DFT results

When monoclinic Fe<sub>2</sub>Pt in P2/m is calculated with r²SCAN, the energy of formation is -0.20 eV/atom.
We ran r²SCAN on a (10-14)-oriented rhombohedral Al<sub>4</sub>C<sub>3</sub> surface in R-3c and found that its ionization energy is 3.55 eV.
When the (010) surface of CaLu2Rh2GeSi2 in Cmc21 is calculated with r²SCAN, the surface energy is 1.07 J/m2.
We ran r2SCAN+rVV10 on monoclinic AgCd<sub>3</sub>Pd(PO<sub>4</sub>)<sub>3</sub> in C2/c and found that its shear modulus is 32 GPa and its Young's modulus is 86 GPa.